DFT results

formula & space group & case & theory & remark & surface energy [J/m2] \\
\hline
CaHgF$_{2}$I$_{2}$(11-20) surface & R-3m, #166 & 3.9 Å thick & GGA-PBEsol & - & 0.1 \\
double perovskite Sr$_{2}$NiWO$_{6}$(1 0 0) surface & I4/m, #87 & 11.2 Å thick & GGA-PBE & not the ground state & 1.0 \\
NiAs-type CrTe(11-20) surface & - & 6.0 Å thick & GGA-PBEsol & - & 0.7 \\
CaCd$_{2}$P$_{2}$(11-20) surface & P-3m1, #164 & 6.5 Å thick & PET-OMAD-S+D3(BJ) (machine-learned potential) & - & 1.2 \\
CaGaGeH & P3m1 & (11-20) surface, 10.4 Å film & revPBE & doubtful: it includes the strain energy of another functional's geometry & 0.6 \\
alpha-Rh$_{2}$O$_{3}$(0001) surface & - & 14.0 Å thick & r2SCAN+D3(BJ) & - & 1.9 \\
Ge$_{3}$Si$_{2}$C$_{3}$(11-20) surface & P3m1, #156 & 8.2 Å thick & PW91 & doubtful: it includes the strain energy of another functional's geometry & 0.8 \\
GaSb-I(1 1 0) surface & - & 13.2 Å thick & TPSS & doubtful: it includes the strain energy of another functional's geometry & 0.4 \\
Ca$_{2}$P(11-20) surface & R-3m, #166 & 6.2 Å thick & GGA-PBEsol & doubtful: it includes the strain energy of another functional's geometry & 0.7 \\
K$_{2}$PtS$_{2}$(0 1 0) surface & Immm, #71 & 13.7 Å thick & DFT-LDA & - & 0.6 \\
Pt$_{2}$Pd$_{4}$GeSi$_{2}$(1 1 0) surface & Amm2, #38 & 6.9 Å thick & GGA-PBEsol & doubtful: it includes the strain energy of another functional's geometry & 1.8 \\
NiAs-type SnCu & P63/mmc & (10-10) surface, 14.3 Å film & GGA-PBEsol & - & 1.0 \\
orthorhombic SrCuO$_{2}$(0 0 1) surface & - & 5.9 Å thick & GGA-PBEsol & - & 1.1 \\
In2Ga2AlP5 & R3m & (11-20) surface, 7.9 Å film & PET-OMat-S (machine-learned potential) & - & 0.6 \\
beta-Sn3N4 & P63/m & (0001) surface, 6.9 Å film & GGA-PBE & - & 1.5 \\
ordered Mg$_{0.75}$Zn$_{0.25}$O(11-20) surface & R-3m, #166 & 7.5 Å thick & vdW-DF-C09 & doubtful: it includes the strain energy of another functional's geometry & 2.6 \\
BaPtGe(0 0 1) surface & P2$_{1}$3, #198 & 10.3 Å thick & SCAN & doubtful: it includes the strain energy of another functional's geometry & 1.0 \\
fluorite-type NiSi$_{2}$(3 1 1) surface & - & 8.1 Å thick & vdW-DF2 & doubtful: it includes the strain energy of another functional's geometry & 0.7 \\
Pt2Si & P-62m & (10-10) surface, 11.2 Å film & PET-OMat-S (machine-learned potential) & doubtful: the cells may differ in a second way, such as a distortion that only some of them made, so their differences needn't come from the stated change & 1.4 \\
HfTiGe2Si2 & F222 & (110) surface, 4.3 Å film & PET-OMat-S (machine-learned potential) & - & 1.6 \\
CuCrS$_{2}$(11-20) surface & R3m, #160 & 5.2 Å thick & PET-OMat-S (machine-learned potential) & - & 0.6 \\
SnSiO4 & C2221 & (110) surface, 15.3 Å film & RPBE & doubtful: it includes the strain energy of another functional's geometry & 0.6 \\
γ-TiCu(0 0 1) surface & P4/nmm, #129 & 17.5 Å thick & DFT-LDA & doubtful: it includes the strain energy of another functional's geometry & 2.8 \\
TaNiSi(1 1 0) surface & F-43m, #216 & 6.0 Å thick & GGA-PBE & doubtful: it includes the strain energy of another functional's geometry & 1.9 \\